First-principles data

transition-state theory on CCSD(T)//PBE0-D3(BJ) predicts that the gas-phase reaction NbH(NMe2)4 → Nb(NMe2)3 + HNMe2 (remark: not checked against measurements; the saddle lies below the separated products; the products need a change of spin) has a log10 of the HPL rate constant k∞ in s⁻¹ at 200 °C of -3.9, a log10 of the HPL rate constant k∞ in s⁻¹ at 300 °C of -0.9 and a log10 of the HPL rate constant k∞ in s⁻¹ at 400 °C of 1.1.
transition-state theory on ωB97M(2)//PBE0-D3(BJ) gives the gas-phase reaction B(NEt2)3 → BH(NEt2)2 + EtN=CHMe (remark: not checked against measurements) a log10 of the HPL rate constant k∞ in s⁻¹ at 200 °C of -17.3, a log10 of the HPL rate constant k∞ in s⁻¹ at 300 °C of -11.8 and a log10 of the HPL rate constant k∞ in s⁻¹ at 400 °C of -7.8.
transition-state theory on CCSD(T)//PBE0-D3(BJ) predicts that the gas-phase reaction Mg(vinyl)2 → MgH(vinyl) + C2H2 (remark: not checked against measurements) has a log10 of the HPL rate constant k∞ in s⁻¹ at 200 °C of -8.8, a log10 of the HPL rate constant k∞ in s⁻¹ at 300 °C of -4.9 and a log10 of the HPL rate constant k∞ in s⁻¹ at 400 °C of -2.2.
transition-state theory on CCSD(T)//PBE0-D3(BJ) gives the gas-phase reaction SiMe(NMe2)3 → SiHMe(NMe2)2 + MeN=CH2 (remark: not checked against measurements) a log10 of the HPL rate constant k∞ in s⁻¹ at 200 °C of -24.5, a log10 of the HPL rate constant k∞ in s⁻¹ at 300 °C of -17.9 and a log10 of the HPL rate constant k∞ in s⁻¹ at 400 °C of -13.3.